Crystal & Case & Functional & Remark & Hf-O bond length (min) [Å] & d$_{max}$(Hf–O) [Å] & Hf(surface)-F(adsorbate) bond distance [Å] \\
\hline
hydroxylated m-HfO$_{2}$($\bar{1}$11) slab with 2.3 singly coordinated and 2.3 bridge-bonded OH groups per nm² of surface & surface Hf atom (bonded to 6 O, and to F of the adsorbate; 1.5 Å below the adsorbate-free surface's top heavy atom; one of 3 alike) beside the adsorbed product of the step O-H* + WF6 → O-WF5* + HF, adsorption density 0.76 nm⁻² & r²SCAN+rVV10 & the product may have lower forms & 1.99 & 2.41 & 2.08 \\